Calculated properties

Formula	Space group	Theory	Remark	Formation energy referenced to the R3m phases of WS2 and WSe2 [meV atom⁻¹]
W3Se5S	Cm	HSE06+D3(BJ)	doubtful: it includes the strain energy of another functional's geometry	1.522